DFT results

Compound & Symmetry & Method & Remark & Result \\
\hline
Pm-3m LaSn3(110) on Pca21 HfO2(100) & - & r2SCAN+rVV10 & - & minimum distance across the interface d$_{min}$ 2.33 Å; interfacial dipole -0.775 eV \\
interface between Ta (110) and baddeleyite-structured ZrO$_2$ (111) & - & r2SCAN+rVV10 & - & interfacial separation 1.29 Å \\
Co$_3$Ni & P6$_3$/mmc & r2SCAN meta-GGA & - & formation energy -0.02 eV per atom \\
LiH (100) [Fm$\bar{3}$m] on a Ge (111) [Fd$\bar{3}$m] substrate, fit 3 & - & r2SCAN+rVV10 with HSE06 band edges & - & valence band step from Ge to LiH -1.71 eV; conduction band step from Ge to LiH 1.59 eV \\
P63/mmc Cd(10-10) on F-43m ZnSe(110) & - & r2SCAN+rVV10 with HSE06 band edges & this method failed a lab check: a barrier's change between two metals on one substrate & electron injection barrier 0.831 eV; hole injection barrier 1.51 eV \\
Pd$_2$Si (10$\bar{1}$0) [P$\bar{6}$2m] grown on CaPdF$_6$ (12$\bar{3}$2) [R$\bar{3}$] & - & r2SCAN+rVV10 & this method failed a lab check: work of separation & W$_{sep}$ 2.44 J/m² \\
Y$_3$Si$_5$/Si (100) Schottky contact, with Hf segregation & - & r2SCAN meta-GGA & - & interfacial energy per unit area (γ$_{int}$) 0.715 J/m² \\
Ca$_2$Ge (100) [Pnma] grown on BaSe (100) [Fm$\bar{3}$m] & - & r2SCAN+rVV10 & - & W$_{sep}$ 0.996 J/m²; minimum distance across the interface d$_{min}$ 2.78 Å; interfacial dipole -0.00115 eV \\
CdSe (10$\bar{1}$0) [P6$_3$mc] on a GaN (100) [F$\bar{4}$3m] substrate & - & r2SCAN+rVV10 with HSE06 band edges & - & valence band step from GaN to CdSe 0.521 eV; conduction band step from GaN to CdSe -1.03 eV \\
GaAs (110) [F$\bar{4}$3m] on a ZrOS (110) [P2$_1$3] substrate & - & r2SCAN+rVV10 with HSE06 band edges & - & valence band step from ZrOS to GaAs 2.02 eV; conduction band step from ZrOS to GaAs -0.152 eV \\
ScAuSn (100) [F$\bar{4}$3m] on a CdS (10$\bar{1}$0) [P6$_3$mc] substrate & - & r2SCAN+rVV10 with HSE06 band edges & - & valence band step from CdS to ScAuSn 1.94 eV; conduction band step from CdS to ScAuSn -0.0927 eV \\
Cd$_{0.75}$Zn$_{0.25}$Se/Mg$_{0.25}$Cd$_{0.75}$Se (substrate: InP(001)) & - & HSE06 with spin–orbit coupling & - & conduction band step from Cd0.75Zn0.25Se to Mg0.25Cd0.75Se 0.133 eV; valence band step from Mg0.25Cd0.75Se to Cd0.75Zn0.25Se 0.168 eV; theoretical band gap of Cd0.75Zn0.25Se 1.51 eV; theoretical band gap of Mg0.25Cd0.75Se 1.81 eV \\
a-HfO$_2$ covered by Ta$_3$Bi & - & r2SCAN meta-GGA & a learned potential made the glass; this method failed a lab check: effective work function on HfO₂ & effective metal work function 3.76 eV \\
Ba0.5Ca0.5HfO3/KTaO3 on BaTiO3(001) & - & a dielectric-dependent hybrid with spin–orbit coupling & - & valence band step from KTaO$_3$ to Ba$_{0.5}$Ca$_{0.5}$HfO$_3$ -0.178 eV; theoretical band gap of Ba$_{0.5}$Ca$_{0.5}$HfO$_3$ 5.93 eV; theoretical band gap of KTaO$_3$ 3.77 eV \\
ZrO$_2$ (100) [Pca2$_1$] on a BaHBr (001) [P4/nmm] substrate & - & r2SCAN+rVV10 with HSE06 band edges & - & valence band step from BaHBr to ZrO$_2$ -1.94 eV; conduction band step from BaHBr to ZrO$_2$ -0.515 eV \\
CuSe$_2$ (010) [Pnnm] grown on InGaAs$_2$ (100) [P$\bar{4}$m2] [zincblende (110)] & - & r2SCAN+rVV10 & this method failed a lab check: work of separation & W$_{sep}$ 0.464 J/m² \\
InGaN$_2$ (100) [Pmc2$_1$] [wurtzite (11-20)] grown on BaTiO$_3$ (100) [Amm2] & - & r2SCAN+rVV10 & - & W$_{sep}$ 2.69 J/m²; minimum distance across the interface d$_{min}$ 1.98 Å; interfacial dipole -0.635 eV \\
Pnma YScO3(100) on Fm-3m CeO2(110) & - & r2SCAN+rVV10 & - & W$_{sep}$ 1.55 J/m²; minimum distance across the interface d$_{min}$ 2.17 Å; interfacial dipole 0.458 eV \\
Te$_2$SO$_7$ (010) [Pmn2$_1$] on a GaN (100) [F$\bar{4}$3m] substrate & - & r2SCAN+rVV10 with HSE06 band edges & - & valence band step from GaN to Te$_2$SO$_7$ -1.61 eV; conduction band step from GaN to Te$_2$SO$_7$ 0.216 eV \\
Ge/ZnS$_{0.3125}$Se$_{0.625}$Te$_{0.0625}$ (substrate: GaAs(110)) & - & HSE06 with spin–orbit coupling & this method failed a lab check: barrier for electrons & conduction band step from Ge to ZnS$_{0.3125}$Se$_{0.625}$Te$_{0.0625}$ 0.0310 eV \\
KTbS$_2$ (0001) [R$\bar{3}$m] on a GaAs (111)A [F$\bar{4}$3m] substrate, fit 3 & - & r2SCAN+rVV10 with HSE06 band edges & 4f levels left out & valence band step from GaAs to KTbS$_2$ 0.592 eV; conduction band step from GaAs to KTbS$_2$ 2.43 eV \\
interface between Pt (111) and KCl (001) & - & r2SCAN+rVV10 & this method failed a lab check: a work of adhesion's change between two substrates & W$_{sep}$ 0.510 J/m²; work of adhesion (limited to the metal's work of cohesion) 0.510 J/m²; contact angle 139 ° \\
Tc (10$\bar{1}$1) [P6$_3$/mmc] grown on Cu (110) [Fm$\bar{3}$m], fit 2 & - & r2SCAN+rVV10 & - & W$_{sep}$ 3.80 J/m²; minimum distance across the interface d$_{min}$ 2.41 Å; contact potential V$_c$ 0.324 eV \\
a-Al$_2$O$_3$ covered by CaNi & - & r2SCAN with HSE06 band edges & a learned potential made the glass; doubtful & hole injection barrier 5.06 eV \\